Q: What does AM05 give for an Al substitutional on In (site 1 of 3) in In₃NAsSb (Imm2) (site fraction 1/15)?
A: The electronic density of states near the Fermi level (within about 0.4 eV) is 0.211 states/eV per atom.

Q: What does DFT-LDA give for IrGe₄ (P3₁21)?
A: The electronic density of states near the Fermi level (within about 0.4 eV) is 0.248 states/eV per atom.

Q: What does HSE06 hybrid DFT give for a neutral N-site vacancy (3-fold site) in LiSr₂Fe₂N₃ (C2/c) (32-atom simulation cell)?
A: The electronic density of states near the Fermi level (within about 0.4 eV) is 0.039 states/eV per atom, the spin polarisation of the electronic states near the Fermi level is 36.32 %, the total magnetization of the cell is 1 μ_B and the largest atomic spin magnetic moment is 2.753 μ_B.

Q: What does r2SCAN meta-GGA give for a neutral Se-site vacancy in CsAuCdSe₂ (C2/m) (30-atom simulation cell)?
A: The calculated largest Eg near the Fermi energy is 2.304 eV and the calculated occupied-unoccupied gap is 2.304 eV.

Task: estimate the HSE06 hybrid DFT result for a neutral Au-on-La antisite defect in La₂Au₃Zn₄Ga (P4̄m2) (30 atoms per supercell, pure elements as reference) (remark: doubtful: it includes the strain energy of another functional's geometry).
Answer: formation enthalpy 3.05 eV

Task: estimate the PET-OMAD-S (machine-learned potential) result for P substituting for S (site 3 of 3) in MgCd3S3Se (Pm) (1 in 12).
Answer: energy of substitution 2.13 eV

Q: What does EAM (force field) give for Ti₈Ta₄Co₃Ni (I4/mmm)?
A: The volume is 16.1 A^3/atom.

Q: What does AM05 give for the LaYAsSb (112̄0) surface (R3m) (8.6 Å thick film)?
A: The calculated bandgap is 0.00 eV.

Task: estimate the r2SCAN+D3(BJ) result for a neutral Te-on-Pt antisite defect (next to 3 S and 3 Se) in Pt₃S₂Se₂Te₂ (P3m1) (36 atoms per supercell, pure elements as reference).
Answer: formation enthalpy 1.71 eV

Q: What does mBEEF give for a (112̄0)-oriented slab of PdSnSe₂ (thickness: approx. 8 Å, indexing: ordered cell, substitution: Pb for outermost Sn)?
A: The electronic density of states near the Fermi level (within about 0.2 eV) is 0.610 states/eV per atom.

Q: What does r2SCAN meta-GGA give for the PtAu (110) surface (P4/nmm) (7.9 Å thick film)?
A: The calculated bandgap is 0.00 eV.
As measured, bulk Au0.5Pt0.5 (alloy) has a band gap of 0 eV (metallic, no gap).

Q: What does DFT (PBEsol) give for the TiSi₂C₃ (112̄0) surface (P3m1) (9.4 Å thick film)?
A: The E_vac − E_VBM is 4.71 eV.

Task: estimate the r2SCAN meta-GGA result for the AuTlS₂ (100) surface (P4/mbm) (14.8 Å thick film).
Answer: calculated bandgap 0.30 eV

Task: estimate the DFT (PBEsol) result for Sr substituting for La in La2AuIn8 (P4/mmm) (1 in 8).
Answer: energy of substitution 0.73 eV

Q: What does r2SCAN+SOC give for B2 LuCd?
A: The electronic density of states near the Fermi level (within about 0.2 eV) is 0.638 states/eV per atom and the Fermi-surface average of vF is 5.648 10⁵ m/s.

Q: What does r2SCAN meta-GGA give for the (010) surface of Ta3Al (Cmcm) (4.7 Å film)?
A: The electronic density of states near the Fermi level (within about 0.2 eV) is 0.940 states/eV per atom.

Q: What does BLYP give for a neutral C-on-Si antisite defect (3-fold site) in GeSi₄C₅ (C2) (40 atoms per supercell, pure elements as reference) (remark: doubtful: it includes the strain energy of another functional's geometry)?
A: The formation enthalpy is 1.43 eV.

Q: What does PET-MAD-S 1.6 (machine-learned potential) give for a neutral S-on-In antisite in Sc4InC2S (P-6m2) (32-atom cell, from the pure elements)?
A: The formation enthalpy is -1.25 eV.

Q: What does SOGGA give for a neutral In-on-Al antisite defect (site 2 of 3) in In₃GaAl₃P₇ (Cm) (42 atoms per supercell, pure elements as reference) (remark: doubtful: it includes the strain energy of another functional's geometry)?
A: The formation enthalpy is 0.49 eV.

Task: estimate the DFT-LDA result for a (112̄0)-oriented slab of NiCuAl₃ (thickness ≈ 8 Å, In substituted for the outermost Al) (remark: doubtful).
Answer: electronic density of states near the Fermi level (within about 0.2 eV) 0.538 states/eV per atom

Q: What does PBEsol+SOC give for MnFe₂Al₃ (P4/mmm)?
A: The net magnetization is 0.53 μ_B/atom.

Task: estimate the r2SCAN meta-GGA result for an Al substitutional on Ge in SrCd₂Ge₂ (I4/mmm) (site fraction 1/10).
Answer: a 4.565 Å, length of lattice vector c 11.46 Å, average distance from the dopant site to its 5 nearest neighbors 2.692 Å and volume change per atom -0.168 %

Q: What does DFT (PBEsol) give for the MgPdAuZn (110) surface (F4̄3m) (13.3 Å thick film)?
A: The γ_surf is 1.14 J m-2.

Task: estimate the DFT (PBEsol) result for SnSi3C (Cm).
Answer: formation enthalpy 0.33 eV per atom

Q: What does r2SCAN+rVV10 give for a neutral Al-site vacancy in Cu₂InAlO₄ (C2/m) (32 atoms per supercell, pure elements as reference) (remark: doubtful: it includes the strain energy of another functional's geometry)?
A: The formation enthalpy is 9.15 eV.

Task: estimate the DFT (PBEsol) result for Mg₃InAlO₆ (R3m).
Answer: calculated largest Eg near the Fermi energy 2.624 eV and calculated occupied-unoccupied gap 2.624 eV

Q: What does DFT (PBEsol) give for a Cl substitutional on S (site 1 of 3) in Cs₂Ag₂ZrS₃Se (P1) (site fraction 1/12)?
A: The total magnetization of the cell is 1 μ_B and the largest atomic spin magnetic moment is 0.226 μ_B.

Task: estimate the r2SCAN meta-GGA result for a neutral Sr vacancy in SrCaNI (R3m) (28-atom cell).
Answer: total magnetization of the cell 2 μ_B and largest atomic spin magnetic moment 0.581 μ_B

Task: estimate the HSE06 hybrid DFT result for the Sc₃IrRh₂Sn₃ (101̄0) surface (P6̄2m) (12.8 Å thick film).
Answer: calculated bandgap 0.00 eV

Task: estimate the HSE06 hybrid DFT result for a Pb substitutional on W (site 2 of 2) in gamma-tungsten trioxide (site fraction 1/8) (remark: doubtful: it includes the strain energy of another functional's geometry).
Answer: energy of substitution 11.24 eV

Task: estimate the HSE06 hybrid DFT result for a Mg substitutional on Si in ε-FeSi-type nickel monosilicide (site fraction 1/16).
Answer: energy of substitution -1.00 eV

Task: estimate the HISS+SOC result for the (100) surface of K2MgGeS4 (C2) (7.1 Å film).
Answer: calculated bandgap 4.37 eV